First-principles data

Task: estimate the LAK on r2SCAN geometries result for an O atom (bonded to 2 In and 2 Zn; 3.66 Å from the defect) at an O vacancy holding one H (charge -1; as H on metal; the missing O was bonded to 2 In and 1 Zn; nearest metals In at 1.4 Å, In at 2.4 Å, Zn at 2.6 Å, Ga at 3.1 Å and In at 3.7 Å) in amorphous InGaZnO4 of low density (4.75 g/cm³) (remark: such values missed their lab check; a learned potential made the glass; metals trap two of the electrons, and in HSE06 such forms are almost never as stable as charge +1).
Answer: electric quadrupole coupling constant C_Q of the O-17 nucleus 2.24 MHz